{"compound": "chalcopyrite CdGeAs2", "system": "point defect Ga_Cd, 25% Ga substitution", "method": "rev-vdW-DF2", "computed gap between filled and empty levels [eV]": 0.000}
{"compound": "α-CsHF2", "method": "DFT (PBEsol)", "volume [Å³ per atom]": 18}